Formula & Method & Heat of formation [eV atom⁻¹] \\
\hline
half-Heusler GdPtSb & DFT (r2SCAN) & -1.30 \\